DFT results

compound & symmetry & theory & result \\
\hline
CaGeO₅Si & C2/c, no. 15 & r2SCAN shifted to the HSE06 gap & direct-transition absorption onset at α = 1 × 10⁴ cm⁻¹ 6.23 eV; computed absorption onset energy minus bandgap 0.50 eV; direct-transition absorption onset at α = 10 × 10⁴ cm⁻¹ 7.01 eV; α_dir(589 nm) 0.00 per μm; photovoltaic efficiency limit of a 0.5 μm film from direct optical transitions 0.0 % \\
BiPd₂Pt & P4/mmm, no. 123 & DFT (r2SCAN) & volume 17.4 Å^3/atom \\
CuNi₂Te₃ & P2₁/m, no. 11 & hybrid DFT (HSE06) & computed E_gap 0.00 eV \\
Cl₆Cr₂Rb & P3̄1m, no. 162 & r2SCAN+U+rVV10 & site-resolved magnetic moment (Cr) 3.14 Bohr magnetons \\
Fe₃Si₅Y₂ & Ibam, no. 72 & DFT (r2SCAN) & largest local spin moment inside an integration sphere 2.14 Bohr magnetons; energy of the most stable non-altermagnetic spin configuration with respect to the most stable altermagnetic one -103 meV per magnetic atom \\
La6SbP2S3 & C2/m & r2SCAN+rVV10 & ρλ product along the least favorable axis 29.4 ×10⁻¹⁶ Ω m² \\
AlSBr & Pca21 & r2SCAN+rVV10 & hole density-of-states effective mass 5.8 m0; N_V (300 K) 3.5e+20 cm⁻³; VB1–VB2 splitting 0.00 eV \\
AgAuSr & C2/m, no. 12 & DFT (r2SCAN) & rigidity modulus 20.2 GPa; elastic modulus 53.9 GPa; Poisson's ratio 0.34; density 8.70 g/cc; bulk modulus (K) 53.7 GPa; universal elastic anisotropy (A_U) 0.56 \\